## diamond cubic Si (Fd-3m), interstitial Hf, charge +1, spin 3/2, about Td symmetry, nucleus: Si with 4 Si at 2.35 to 2.36 Å, 5.96 Å from the atom with the most spin, mean of 12 alike
r2SCAN on HSE06 geometries results
remark: the isotropic part lacks core polarization
Fermi-contact hyperfine coupling a for silicon-29: -4.35 MHz
anisotropic HF interaction constant b for ²⁹Si (defined by A∥ = a + 2b): -0.29 MHz

## amorphous multicomponent oxide with In, Ga and Zn cations in a mole ratio of 3:1:2, Zn atom (neighbours O at 1.93, 1.97 and 1.98 Å; nearest metal In at 3.01 Å; 1.7 Å from the defect) at an O vacancy (charge +1; the missing O was bonded to 3 In and 1 Zn; nearest metals Zn at 1.7 Å, In at 2.1 Å, In at 2.4 Å, In at 2.7 Å and In at 3.4 Å)
LAK on r2SCAN geometries results
remark: a learned potential made the glass; it may ionize in a larger cell; this form is never the stable one in HSE06
N<sub>s</sub>↑ − N<sub>s</sub>↓ in the atom's PAW sphere: 0.018 electrons
α minus β p-electron population in the atom's PAW sphere: 0.026 electrons
d-projected spin population within the atomic PAW sphere: 0.013 electrons